1. bare W(110) versus hydroxylated wurtzite ZnO(0001), with 5.6 bridging OH per nm², initial uptake of tetrakis(dimethylamido)hafnium with no inhibitor, precursor at 10 Pa: transition-state theory on r2SCAN+rVV10 (no better than guessing on published processes) (remark: this method missed its lab check on sticking probabilities; first steps on ideal surfaces, not a film's selectivity; this approach missed its lab check on selectivity; uptake on W(110) may be too high; uptake on ZnO may be too high) log10 of the uptake rate on W(110) over that on ZnO (150 °C) 0.0, log10 of the uptake rate on W(110) over that on ZnO (250 °C) 0.0, log10 of the uptake rate on W(110) over that on ZnO (350 °C) 0.0